Computed values

PBEsol on rescaled r2SCAN geometries gives migration of the He interstitial in Ta [Im-3m] (remark: not checked against measurements) a migration barrier for diffusion in three dimensions (without zero-point energy) of 0.10 eV and a migration barrier for diffusion in three dimensions (with zero-point energy from r2SCAN) of 0.09 eV.
RPBE predicts that B migration by the interstitial mechanism in Ni [Fm-3m] (ferromagnetic) (remark: this method missed its lab check on diffusivities) has a migration barrier for diffusion in three dimensions (without zero-point energy) of 1.38 eV and a migration barrier for diffusion in three dimensions (with zero-point energy) of 1.35 eV.
PBEsol on rescaled r2SCAN geometries gives O migration by the interstitial mechanism in W2C [P-31m] (remark: not checked against measurements) a migration barrier for diffusion in three dimensions (without zero-point energy) of 1.91 eV and a migration barrier for diffusion in three dimensions (with zero-point energy from r2SCAN) of 1.90 eV.